r2SCAN+rVV10 run on Cu3VS4(100) with a SrWO4(001) overlayer finished: work of interfacial separation = 0.486 J/m^2, shortest distance across the interface = 2.03 Å, potential step due to the interface dipole = -0.272 eV
r2SCAN+rVV10 run on Cu(100) with a Pd4S(001) overlayer finished: work of interfacial separation = 3.60 J/m^2, shortest distance across the interface = 2.45 Å, contact potential across the interface = 0.143 eV